DFT results

formula	symmetry	functional	V<sub>zz</sub> at the Fe nucleus [×10²¹ V/m²]	electric field gradient asymmetry η at the iron nucleus
Al<sub>5</sub>Co<sub>4</sub>Fe	P4/mmm	r2SCAN meta-GGA	-4.23	0.00